Formula	Symmetry	System	Functional	Remark	Result
Fe7Co	Im-3m	neutral Co vacancy, 32-atom cell	PBE	-	average DOS within approximately ±0.4 eV of the Fermi level 0.912 states/eV per atom; DOS spin polarization near EF 13.26 %; net spin magnetisation per cell 67.21 μ_B; highest spin moment of any atom 2.333 μ_B
BeFeNiSi	F-43m	(110) surface, 7.6 Å film	PBEsol	doubtful	surface energy 2.44 J m⁻²
Nb3CN2	Amm2	-	PET-OMat-S (machine-learned potential)	-	bulk modulus 296 GPa
Hf2ZrS2Se4	Cm	two-dimensional (2D) nanosheet, 2 layers	PBE+D3(BJ)	-	hole effective mass mh* harmonically averaged over directions 0.184 m_e
TiVO4	P-421m	-	vdW-DF-cx	-	average DOS within approximately ±0.4 eV of the Fermi level 0.387 states/eV per atom; DOS spin polarization near EF 83.10 %; highest spin moment of any atom 0.890 μ_B
Mn3Pt	P63/mmc	(0001) surface, 6.0 Å film	revPBE	doubtful: it includes the strain energy of another functional's geometry	surface energy 2.74 J m⁻²
antifluorite dirubidium selenide	Fm-3m	(111) surface, 18.4 Å film	r2SCAN+rVV10	-	CBM depth below vacuum 1.06 eV
CaAl2C2	P2/m	(110) surface, 7.5 Å film	RPBE	doubtful: it includes the strain energy of another functional's geometry	surface energy 0.52 J m⁻²